First-principles data

Compound & Space group & Case & Theory & Result & lab value \\
\hline
Zr32C31 & Pm-3m & no spin & r2SCAN & crystallographic density D$_x$ 6.53 g/cm³; cohesive energy 7.64 eV per atom; Fermi-level density of states 0.14 per eV per atom & - \\
Ni3 Si1 Y3 & No. 12 & - & r2SCAN & crystallographic density D$_x$ 5.85 g/cm³; ΔE vs. competing phases 23 meV atom⁻¹; cohesive energy 4.97 eV per atom; Fermi-level density of states 0.75 per eV per atom & - \\
Pt3 Si2 & No. 63 & - & r2SCAN & crystallographic density D$_x$ 14.21 g/cm³; ΔE vs. competing phases 71 meV atom⁻¹; cohesive energy 5.94 eV per atom; Fermi-level density of states 0.30 per eV per atom & - \\
Sc3TaN4 & P63/mmc & - & r2SCAN+rVV10 & crystallographic density D$_x$ 7.06 g/cm³; ΔE vs. competing phases 6 meV atom⁻¹; cohesive energy 7.13 eV per atom; Fermi-level density of states 0.06 per eV per atom & - \\
N2 O1 Zr6 & No. 58 & - & r2SCAN+rVV10 & crystallographic density D$_x$ 6.83 g/cm³; ΔE vs. competing phases 36 meV atom⁻¹; cohesive energy 6.97 eV per atom; Fermi-level density of states 0.70 per eV per atom & - \\
Ge1 Ni2 Sc1 & No. 225 & - & r2SCAN & crystallographic density D$_x$ 7.34 g/cm³; ΔE vs. competing phases 120 meV atom⁻¹; cohesive energy 4.83 eV per atom; Fermi-level density of states 0.54 per eV per atom & - \\
orthorhombic PbCl$_2$ & - & - & r2SCAN+rVV10 & crystallographic density D$_x$ 5.97 g/cm³; ΔE vs. competing phases -754 meV atom⁻¹; cohesive energy 3.37 eV per atom & density = 5.85 g/cm³ (cotunnite), cohesive energy = 797.8 kJ/mol, or 2.756 eV per atom (standard enthalpy of atomisation at 298 K) \\
Sc4Bi2O & I4/mmm & - & r2SCAN & crystallographic density D$_x$ 6.90 g/cm³; ΔE vs. competing phases 104 meV atom⁻¹; cohesive energy 4.72 eV per atom; Fermi-level density of states 0.52 per eV per atom & - \\
As3 Sb4 & No. 166 & - & r2SCAN+rVV10 & crystallographic density D$_x$ 6.33 g/cm³; ΔE vs. competing phases 18 meV atom⁻¹; cohesive energy 2.90 eV per atom; Fermi-level density of states 0.11 per eV per atom & - \\
Hg2 In2 Sr1 & No. 139 & - & r2SCAN+rVV10 & crystallographic density D$_x$ 8.98 g/cm³; ΔE vs. competing phases -10 meV atom⁻¹; cohesive energy 2.18 eV per atom; Fermi-level density of states 0.38 per eV per atom & - \\
Ag1 Al1 Ge1 Se4 & No. 82 & - & r2SCAN & crystallographic density D$_x$ 4.88 g/cm³; ΔE vs. competing phases -1 meV atom⁻¹; cohesive energy 3.48 eV per atom & - \\
Y3VO6 & R-3 & - & r2SCAN+U & crystallographic density D$_x$ 5.05 g/cm³; ΔE vs. competing phases 22 meV atom⁻¹ & - \\
Na2ZnCl4 & Pnma & - & r2SCAN+rVV10 & crystallographic density D$_x$ 2.47 g/cm³; ΔE vs. competing phases -12 meV atom⁻¹; cohesive energy 3.16 eV per atom & - \\
Cu4 S4 Zr1 & No. 121 & - & r2SCAN+rVV10 & crystallographic density D$_x$ 4.83 g/cm³; ΔE vs. competing phases 71 meV atom⁻¹; cohesive energy 4.56 eV per atom & - \\
Li1 O8 Tm1 W2 & No. 13 & without spin polarization & r2SCAN & crystallographic density D$_x$ 7.83 g/cm³ & - \\
Bi4 Cu3 Tm3 & No. 220 & - & r2SCAN & crystallographic density D$_x$ 11.18 g/cm³; ΔE vs. competing phases 75 meV atom⁻¹ & - \\
Cs2 P2 Si1 & No. 72 & - & r2SCAN & crystallographic density D$_x$ 3.53 g/cm³; ΔE vs. competing phases -119 meV atom⁻¹; cohesive energy 3.18 eV per atom & - \\
In12 O28 Ru1 V3 & No. 8 & - & r2SCAN & crystallographic density D$_x$ 6.52 g/cm³; ΔE vs. competing phases 60 meV atom⁻¹; cohesive energy 4.83 eV per atom & - \\
Bi3 O6 Sm1 & No. 14 & - & r2SCAN & crystallographic density D$_x$ 8.29 g/cm³; ΔE vs. competing phases 24 meV atom⁻¹ & - \\
Mg6Ni & P-1 & - & r2SCAN & crystallographic density D$_x$ 2.49 g/cm³; ΔE vs. competing phases 31 meV atom⁻¹; cohesive energy 2.15 eV per atom; Fermi-level density of states 0.30 per eV per atom & - \\
Ca2 Hf1 O4 & No. 55 & - & r2SCAN+rVV10 & crystallographic density D$_x$ 5.91 g/cm³; ΔE vs. competing phases 4 meV atom⁻¹; cohesive energy 6.81 eV per atom & - \\
Al1 C1 N1 Si1 & No. 31 & - & r2SCAN+rVV10 & crystallographic density D$_x$ 3.25 g/cm³; ΔE vs. competing phases 53 meV atom⁻¹; cohesive energy 6.21 eV per atom & - \\
Pd8 Ta1 & No. 139 & - & r2SCAN & crystallographic density D$_x$ 12.67 g/cm³; ΔE vs. competing phases -38 meV atom⁻¹; cohesive energy 4.86 eV per atom; Fermi-level density of states 0.62 per eV per atom & - \\
Ge1 Mn1 & No. 198 & - & r2SCAN & crystallographic density D$_x$ 7.40 g/cm³; ΔE vs. competing phases 88 meV atom⁻¹; cohesive energy 3.62 eV per atom; Fermi-level density of states 0.41 per eV per atom & - \\